HSE12 gives Ti4FeNi (P4/mmm) a lowest optical phonon at the zone centre (negative if imaginary) of 110.3 cm⁻¹.
PBEsol predicts that ZrGe (Cmcm) (-3% biaxial strain in the (001) plane) has a lowest optical phonon at the zone centre (negative if imaginary) of 112.5 cm⁻¹.